HgGeS (Cmc2$_{1}$) was studied in r2SCAN+rVV10, where its net magnetic moment μ equals 0.00 μ_B/atom.

Within r2SCAN, from the Fermi surface, TiNi$_{2}$Te$_{2}$ (Pmma) is found to have a mean plasma frequency of 2.62 eV.

Within r2SCAN, MgLu$_{3}$As$_{3}$Te (I-43m) is found to have an enthalpy of formation of -1.46 eV/atom.

Within r2SCAN, NbTiBaRbO$_{6}$ (R3m) is found to have a B$_{0}$ of 104 GPa.

CsTeO$_{2}$F (Cm) was studied in at 0 K, r2SCAN+rVV10, where its max. clamped EO coefficient r$_{ij}$ equals 11.14 pm/V, its max. n³r^S equals 61.9 pm/V and its constant-strain n³r normalised by the permittivity along the field for the most favourable direction equals 6.68 pm/V.

Within r2SCAN+rVV10, CuC$_{5}$O$_{2}$N$_{2}$H$_{3}$Br (Pmc2$_{1}$) is found to have an enthalpy of formation of -0.26 eV/atom.

Within r2SCAN, Al$_{2}$MgSiN$_{4}$ (I-42m) is found to have a LTC in the direction of easiest heat flow at 300 K from the phonon Boltzmann equation at the r2SCAN level of 125.68 W/m·K.

Ga$_{2}$BaTe$_{4}$ (P4/nbm) was studied in r2SCAN+rVV10, where its mass density equals 5.38 g cm⁻³, its signed distance to the hull of all other phases (positive above) equals -48 meV per atom and its cohesive energy per atom equals 3.55 eV/atom.

InCl (Cmcm) was studied in r2SCAN, where its mass density equals 4.23 g cm⁻³, its signed distance to the hull of all other phases (positive above) equals 0 meV per atom and its cohesive energy per atom equals 2.82 eV/atom. When it is measured, the density is 4.18 g/cm³ (red form). When InCl (P213) is measured, the cohesive energy is 2.95 eV per atom.

Rh$_{9}$La$_{3}$SiB$_{5}$ (P-62m) was studied in LDA, where its B$_{0}$ equals 223 GPa.

The (111) surface of Cs2RbFeF6 (Fm-3m) was studied in r2SCAN+U, where its E$_{surf}$ equals 0.35 J/m^2.

Within r2SCAN+rVV10, Sr3PbSeS3 (P4/mmm) is found to have a mass density of 4.83 g cm⁻³, a signed distance to the hull of all other phases (positive above) of 13 meV per atom and a cohesive energy per atom of 4.63 eV/atom.

Ga$_{2}$ZnY (Cmcm) was studied in r2SCAN, where its enthalpy of formation equals -0.59 eV/atom.

BePO2N (Cc) (temperature: 300) was studied in Boltzmann equation in r2SCAN, where its average κ$_{L}$ at 300 K (BTE, r2SCAN) equals 52.28 W/m·K, its r2SCAN phonon thermal conductivity κ$_{ph}$ in the direction of poorest heat conduction at 300 K equals 47.4 W/m·K, its ratio of largest to smallest principal lattice thermal conductivity at 300 K from the phonon Boltzmann equation at the r²SCAN level equals 1.26, its mean relative spectral width of the phonon modes at 300 K from Boltzmann transport theory at the r²SCAN level equals 0.50 % and its coherence fraction κ$_{C}$/(κ$_{P}$ + κ$_{C}$) at 300 K from r2SCAN BTE calculations equals 0.00 %.

Within Meep, on r2SCAN+rVV10, TaHgSe$_{2}$ (P-6m2) (gap: HSE06) is found to have a best focus (BF) difference between two pitches on the photomask of 6.4 nm and an image contrast of the mask's dense lines of 95.3 %.

Within perturbation theory (r2SCAN), Bi$_{2}$PtBa$_{4}$ (I-42d) (temperature: 600, bands: hse06, carriers: electrons, doping: 19) is found to have an optical dielectric constant (AMSET input) of 12.4.

Within HSE06, Sr$_{3}$TeO$_{6}$ (P2$_{1}$/c) (temperature: 300) is found to have a lattice part of the thermal conductivity parallel to c at 300 K (Boltzmann transport theory, HSE06 hybrid DFT) of 2.16 W/m·K.

Within r2SCAN, Ru$_{2}$Tl$_{2}$O$_{7}$ (Fd-3m) is found to have a G of 82 GPa and a Young's modulus E of 212 GPa.

Within r2SCAN, the (2 1 0) surface of B20 GaPd is found to have an E$_{surf}$ of 1.26 J/m^2.

In$_{4}$Ge$_{4}$O$_{13}$F (F-43m) was studied in r2SCAN+rVV10, where its B$_{0}$ equals 215 GPa.

CuTa2O6 (P21/c) was studied in r2SCAN+U, where its mass density equals 8.55 g cm⁻³.

TaSnCaNaN$_{4}$ (R3m) was studied in r2SCAN+rVV10, where its enthalpy of formation equals -0.84 eV/atom.

Within r2SCAN, the (11-20) surface of BaMgZn4 (P6/mmm) is found to have an E$_{surf}$ of 0.78 J/m^2.

AlZnCsAs$_{2}$ (I-4m2) was studied in r2SCAN, where its mass density equals 4.75 g cm⁻³, its signed distance to the hull of all other phases (positive above) equals -51 meV per atom and its cohesive energy per atom equals 2.94 eV/atom.